{"formula": "B1 zirconium(IV) carbide", "xc": "SCAN", "density of states within about 0.2 eV of the Fermi level [states/eV per atom]": 0.136, "Drude plasma energy (mean over directions) [eV]": 3.243, "resistivity times mean free path, ρλ (mean over directions) [10⁻¹⁶ Ω m²]": 31.84}
{"formula": "CaZrAl₈ intermetallic", "sg": "C2/m, no. 12", "case": "fixed BaZrAl₈ cell", "xc": "r2SCAN", "density of states within about 0.2 eV of the Fermi level [states/eV per atom]": 0.343}
{"formula": "Pb₂HfNbO₆ (lead hafnium niobium oxide)", "sg": "P4/mmm, no. 123", "xc": "LDA", "density of states within about 0.2 eV of the Fermi level [states/eV per atom]": 0.359}
{"formula": "HfSTe", "sg": "P6₃mc, no. 186", "xc": "PBE", "remark": "doubtful", "density of states within about 0.2 eV of the Fermi level [states/eV per atom]": 0.226}